HSE06 hybrid DFT predicts that H interstitial near the interfaces of ZrO<sub>2</sub> on SiO<sub>2</sub> on Si(001) (1.3 Å into the amorphous SiO2 from interface 1, the upper (001) face of Si against SiO2, bonded to 1 O at charge +1, bonded to 1 Si at charge -1) (remark: one site in one model; shallow levels aren't counted; its rebonding leaves an atom further out short of a bond; its depth differs with its charge) has a stable charge with the Fermi level at the VBM of Si of 1 e and a stable charge with the Fermi level at the CBM of Si of -1 e.
HISS gives a Si dangling bond (backed by two O and one Si) with Al in place of the Si near the interface of SiO2 on Si(001) (model 2) (0.9 Å into the amorphous SiO2 from interface 1) (remark: one site in one model; shallow levels aren't counted; the defect moves or rebonds away from this site; the carrier is trapped on other atoms nearby) a stable charge with the Fermi level at the VBM of Si of 0.00 e and a stable charge with the Fermi level at the CBM of Si of -1 e.
TASK gives substitutional W_Si near the interface of Si<sub>4</sub>O<sub>5</sub>N<sub>2</sub> with an Si(001) substrate (d = 1.4 Å from interface 2 into a-Si<sub>4</sub>O<sub>5</sub>N<sub>2</sub>, first shell 1 N / 3 O) (remark: one site in one model; shallow levels aren't counted; includes a wider rearrangement of the stack; its rebonding leaves an atom further out short of a bond) a stable charge with the Fermi level at the VBM of Si of 1 e and a stable charge with the Fermi level at the CBM of Si of -1 e.
TASK predicts that a Si vacancy near the interface of HfO<sub>2</sub>/SiO<sub>2</sub> on Si (110) (6.5 Å inside the Si from Si/SiO<sub>2</sub> interface 1 (top (110) face of Si), site with 4 bonds to Si) (remark: one site in one model; shallow levels aren't counted; a nearby site is lower; a lower state of another sort isn't counted; a broken-symmetry spin state) has a stable charge with the Fermi level at the VBM of Si of 0.00 e and a stable charge with the Fermi level at the CBM of Si of -2 e.
HISS predicts that an O vacancy with added H near the interface of HfO2 on Si(001) (6.5 Å into the amorphous HfO2 from interface 1, the upper (001) face of Si against HfO2) (remark: one site in one model; shallow levels aren't counted; the passivant doesn't stay bonded at the defect; its depth differs with its charge) has a stable charge with the Fermi level at the VBM of Si of 3 e and a stable charge with the Fermi level at the CBM of Si of 1 e.
HSE06 hybrid DFT gives a missing Si atom close to the Si<sub>3</sub>N<sub>4</sub>/Si(111) heterointerface (3.7 Å into the Si from interface 1, at a site bonded to 4 Si) (remark: one site in one model; shallow levels aren't counted; the defect moves or rebonds away from this site) a stable charge with the Fermi level at the VBM of Si of 0.00 e and a stable charge with the Fermi level at the CBM of Si of -1 e.
r2SCAN meta-GGA gives a Si dangling bond (backed by three Si) with B in place of the Si near the interface of Al2O3 on Si(001) (0.9 Å into the Si from interface 1, the upper (001) face of Si against Al2O3) (remark: one site in one model; shallow levels aren't counted) a stable charge with the Fermi level at the VBM of Si of 0.00 e and a stable charge with the Fermi level at the CBM of Si of -1 e.
TASK predicts that a missing Si atom close to the Si<sub>2</sub>N<sub>2</sub>O/Si(001) heterointerface (3.5 Å into the Si from interface 1, at a site bonded to 4 Si) (remark: one site in one model; shallow levels aren't counted; a nearby site is lower; a lower state of another sort isn't counted; a broken-symmetry spin state) has a stable charge with the Fermi level at the VBM of Si of 0.00 e and a stable charge with the Fermi level at the CBM of Si of -2 e.